First-principles data

hydroxylated α-Al2O3(0001), with 15.3 bridging OH per nm², surface O atom (bonded to 2 Al, and to Hf of the adsorbate; level with the adsorbate-free surface's top heavy atom; one of 2 alike) beside the adsorbed product of the step O-H* + O-Hf(NEtMe)3* → (O)2Hf(NEtMe)2* + HNEtMe (earlier: Hf(NEtMe)4 binds at O-H and loses NEtMe as HNEtMe), coverage 0.73 per nm²
functional: r²SCAN on r²SCAN+rVV10 geometries
remark: the product may have lower forms
atoms-in-molecules (AIM) charge on O in the ground state: -1.44 e
atoms-in-molecules (AIM) charge on O with the core vacancy present and its charge counted: -0.85 e
max–min spread in initial-state O 1s chemical shifts among like atoms: 0.17 eV

gaseous Si(OH)2(OEt)2, name: diethoxydihydroxysilane
functional: ωB97X-D3(BJ)
zero point energy (ZPE): 4.711 eV